Computed values

Sn$_2$GeSiO$_8$ (Imm2), W on the Sn site (W$_{Sn}$) (site 2 of 2), 1 in 8 by r²SCAN+rVV10 -> net magnetic moment of the simulation cell (spin only) 1.926 μ_B, maximum local spin moment 0.958 μ_B
Ca3STe2 (P63/mmc), (10-10) surface, 11.0 Å film by r²SCAN+SOC (remark: doubtful: the cells may differ in a second way, such as a distortion that only some of them made, so their differences needn't come from the stated change) -> surface energy γ 1.0 J/m²
Ti6CSb2 (P-62m), Si substituting for C, 1 in 6 by DFT (PBEsol) -> electronic DOS in a window of about ±0.4 eV centered on the Fermi energy 0.893 states/eV per atom
Fe-Al compound Fe$_3$Al, (10-10) slab, about 9 Å thick ({10-10} on the underlying hexagonal axes), with Ni for the outermost Fe by DFT (PBEsol) -> net magnetic moment μ 1.4 μ_B/atom
tungsten titanium carbide WTi$_3$C$_4$ (I4/mmm), (100) slab, 4.3 Å film by hybrid DFT (HSE06) (remark: doubtful) -> electronic DOS in a window of about ±0.2 eV centered on the Fermi energy 0.262 states/eV per atom
AgCuCdGeSe$_4$ (I-4), Ga on the Cd site (Ga$_{Cd}$), 1 in 4 by DFT (PBEsol) -> substitutional energy 0.4 eV
Pt-Cu-In compound Pt$_2$CuIn (P4/mmm) by DFT (PBEsol) -> electronic DOS in a window of about ±0.4 eV centered on the Fermi energy 0.271 states/eV per atom, arithmetic mean of the Voigt and Reuss shear moduli 71.24 GPa, Hill Young's modulus E$_H$ 190.9 GPa, elastic stiffness coefficient c$_{11}$ 267.0 GPa, elastic stiffness coefficient c$_{12}$ 161.6 GPa, elastic stiffness coefficient c$_{13}$ 167.4 GPa
Hf2Zr5C3N4 (Cm), neutral Zr vacancy (site 3 of 5), 42-atom cell, from the pure elements by DFT (PBEsol) -> formation energy E$_f$ 4.0 eV
ordered Zr$_{0.5}$Ti$_{0.5}$Pd(110) surface (P4/mmm), 10.8 Å film by DFT (r2SCAN) -> average distance from each atom to its closest neighbor 2.677 angstrom, distance between the top and bottom atomic planes of the slab 8.997 angstrom, minimum atomic pair distance r$_{min}$ 2.522 angstrom
Hf-Nb-Fe compound Hf$_5$NbFe$_4$ (P4/mmm), (110) slab, 6.6 Å film by DFT (PBEsol) -> work function Φ 4.3 eV
La2InGaO6 (C2/m) by hybrid DFT (HSE06) -> atomic volume 13 A^3/atom
La4MnOSe6 (P63mc) by DFT (r2SCAN) -> E$_f$ -2.4 eV atom⁻¹